DFT results

TiCuAl$_{2}$ (space group P4/mmm), keeping the CoCuAl$_{2}$ lattice by EAM (force field) -> single-crystal elastic constant C11 240.8 GPa, single-crystal elastic constant C12 63.53 GPa, single-crystal elastic constant C13 161.3 GPa, single-crystal elastic constant C33 188.1 GPa, single-crystal elastic constant C44 84.52 GPa
BAlN$_{2}$ (space group P3m1) by PBEsol -> atomic volume 8.2 Å³ per atom
HgSiNP (space group P3m1), -1.5% uniaxial strain along [11-20] by PBE (remark: without LO-TO splitting) -> highest-frequency Γ mode without LO–TO splitting 915 cm^-1
zhangpeishanite (BaFCl) by LDA -> computed energy band gap 5.14 eV
Mg$_{3}$CdZn$_{2}$O$_{6}$ (space group Cm) by PBE0@PBE -> computed energy band gap 3.64 eV
Pt$_{2}$GePb (space group Pmn2$_{1}$) by PET-OMat-S (machine-learned potential) -> G$_{Hill}$ 29.66 GPa, Hill Young's modulus E$_{H}$ 81.41 GPa
Cd$_{2}$SSe (space group P3m1) by PBE -> computed min. direct gap 0.642 eV
GaAlBN$_{3}$ (space group P3m1), pressure: 8 GPa by HSE06@PBE -> computed min. direct gap 4.805 eV
TiMoCoAl (space group Pmmm), -1.5% biaxial strain in the (010) plane by EAM (force field) (remark: doubtful: it relaxed to a cell whose proportions differ from the given one's by over 8%) -> atomic volume 15.3 Å³ per atom
vacancy-ordered double perovskite Rb2SnCl6 (space group Fm-3m), -1.5% uniaxial strain along [110] by r2SCAN -> E$_{strained}$ − E$_{unstrained}$ 0.466 meV atom⁻¹, uniaxial stress (tension positive) -0.352 GPa
CoNi$_{7}$SiGe$_{7}$ (space group Cm), under biaxial strain of +1.5% in the (100) plane by PBEsol -> atomic volume 13.1 Å³ per atom
RuCu (space group Pm$\bar{3}$m) by PBEsol -> atomic volume 12.4 Å³ per atom
NbZrO$_{4}$ (space group P$\bar{4}$m2) by r2SCAN (remark: doubtful: it includes the strain energy of another functional's geometry) -> E$_{form}$ -3.10 eV atom⁻¹
FeCl2, sheet, on the lattice of MgCl2 by HSE06 (remark: doubtful: the run may have ended in a false, metastable or unconverged electronic or spin state) -> largest local spin magnetic moment μ$_{spin}$ 3.670 μ_B
Ni$_{2}$Ag$_{3}$Cu$_{2}$Ga (space group Pmmm), pressure: 3 GPa by WC -> computed energy band gap 0.00 eV
YSc$_{2}$GaN$_{4}$ (space group R3m), R3m site ordering, fraction of unlike pairs = 30% by PBE -> atomic volume 11.9 Å³ per atom
NiAs-type MnTe, under biaxial strain of -2% in the (0001) plane by HSE06 -> magnetic moment 0.00 μ_B/atom
Li$_{2}$InAl (space group Fm$\bar{3}$m) by PBE -> DOS within ~0.2 eV of E$_{F}$ 0.303 states/eV per atom, average band velocity magnitude at E$_{F}$ 11.38 10⁵ m/s, G$_{Hill}$ 20.27 GPa, Hill Young's modulus E$_{H}$ 51.63 GPa, single-crystal elastic constant C11 44.11 GPa, single-crystal elastic constant C12 34.90 GPa
TaNb$_{3}$VN$_{5}$ (space group Cm), under biaxial strain of -2.4% in the (001) plane by r2SCAN -> unit cell dimension a 7.411 Å, b 2.849 Å, c-axis length 9.991 Å, crystallographic density D$_{x}$ 9.559 g cm⁻³, average nearest-neighbour interatomic distance 2.138 Å, minimum first-shell coordination distance d$_{min}$ of Nb 2.132 Å
Ta$_{2}$MoGeSi$_{5}$ (space group Cm) by PET-OMat-S (machine-learned potential) -> atomic volume 14.6 Å³ per atom
Cd$_{3}$Zn$_{2}$S$_{5}$ (space group I4/mmm) by PBEsol (remark: without LO-TO splitting) -> highest-frequency Γ mode without LO–TO splitting 290 cm^-1
FePtPd$_{6}$ (space group P4/mmm) by LAK -> DOS within ~0.2 eV of E$_{F}$ 0.814 states/eV per atom, spin polarisation near the Fermi level -60.82 %, largest local spin magnetic moment μ$_{spin}$ 3.536 μ_B
FeVN$_{2}$Br$_{2}$ (space group P$\bar{6}$m2) by rev-vdW-DF2 -> atomic volume 16.7 Å³ per atom
HfSSe (space group P3m1) by SevenNet-l3i5 (machine-learned potential) (remark: doubtful: it includes the strain energy of another functional's geometry) -> E$_{form}$ -1.44 eV atom⁻¹